Nb<sub>2</sub>LaRbO<sub>7</sub> in P4/mmm was studied in r2SCAN shifted to the HSE06 gap, where its energy at which direct absorption first reaches 1 per micrometre equals 4.33 eV, its theoretical blueshift of the absorption onset from the bandgap equals 1.26 eV, its energy at which direct absorption first reaches 10 per micrometre equals 5.12 eV, its optical absorption coefficient for vertical transitions at a wavelength of 589 nm equals 0.00 per μm and its η<sub>max</sub> of an ideal 0.5 μm thick solar cell (direct transitions only) equals 0.2 %.